First-principles data

crystal & case & functional & vertical displacement of TiO at 99.55 fs [angstrom] & vertical displacement of TiO at 127.61 fs [angstrom] & vertical displacement of TiO at 155.68 fs [angstrom] & vertical displacement of TiO at 189.37 fs [angstrom] \\
\hline
TiN(100), initially bare, with N swapped for 2 O at 8.4 nm⁻² & recoil ejection of TiO from the surface, kick along the outward normal to the group TiO as a whole with ligands that it shared with its neighbours, which has 1 Ti-N, 3 Ti-O and 2 O-Ti bonds to the surface and whose Ti lies 2.55 Å below the highest atom, 0.71 nm² cell at 0 K, one trajectory after a recoil of 12.57 eV & r2SCAN molecular dynamics & 3.54 & 4.05 & 4.51 & 5.03 \\